Calculated properties

Formula & Symmetry & Theory & Result \\
\hline
Fe6CoPt12 & R-3 & DFT-r2SCAN & product of resistivity and electron mean free path along the least favourable axis 15.5 ×10⁻¹⁶ Ω m²; transport spin polarization P_t 72 % \\
La₅Ag₄In & P4/mmm & DFT-r2SCAN & bulk modulus B 54 GPa \\
TaFe₄Zn & F-43m & DFT-r2SCAN & normalized volume derivative of the magnetic moment, (V/M)(dM/dV) 1.41; bulk modulus 171 GPa \\
CaNi₅Sb₃ & Cmcm & DFT-r2SCAN & electronic density of states N(E_F) with SO coupling 0.51 per eV per atom \\